Calculated properties

compound	space group	system	theory	intrinsic resistivity at 300 K [uOhm cm]
intermetallic ZrInAl<sub>2</sub>	P4/mmm	-	DFT-PBEsol	14.8
B<sub>4</sub>N<sub>3</sub>As	P3m1	under biaxial strain of +2.4% in the (0001) plane	DFT-PBEsol	57.9
Sr<sub>2</sub>NiCuAs<sub>2</sub> (strontium nickel copper arsenide)	P-6m2	in the Sr<sub>2</sub>NiCuP<sub>2</sub> lattice	DFT-PBEsol	17.4
TiMoGe<sub>4</sub> (titanium molybdenum germanide)	Cmmm	-	DFT (r2SCAN)	18.9
CaCuSi<sub>3</sub> (calcium copper silicide)	I4mm	-	DFT-PBEsol	13.8
Sc3ZnO	Pm-3m	-	DFT-PBEsol	21.6
intermetallic Ba<sub>2</sub>Mg	I4/mmm	-	DFT-PBEsol	53.0
intermetallic NbW	Cmmm	-	DFT-PBEsol	4.4
intermetallic Sc<sub>3</sub>IrRh<sub>2</sub>Ga<sub>3</sub>	P-62m	-	DFT-PBEsol	37.9
intermetallic Zr<sub>4</sub>MgSn	I422	-	DFT-PBEsol	97.3
intermetallic Y<sub>2</sub>Ag<sub>3</sub>	I4/mmm	-	DFT (r2SCAN)	24.7
NbTa2Mo6	P-31m	-	DFT-PBEsol	4.6